DFT results

* Si(100)-(2×1) with one H on each dimer atom and adsorbed HfF4, associative (non-dissociative) adsorption at 0.85 nm⁻²: RPBE-D3//r2SCAN+rVV10 (remark: not checked against measurements) adsorption energy (negative if bound) -0.38 eV
* GaN, Co_Ga center, charge -1, spin 3/2, about C3v symmetry, nucleus: Ga with 4 N at 1.95 to 1.97 Å, 5.17 Å from the atom with the most spin: HSE06 (remark: the isotropic part lacks core polarization) ⁶⁹Ga isotropic hyperfine coupling -0.89 MHz, b(⁶⁹Ga) (axial hf term, A∥ = a + 2b) 0.14 MHz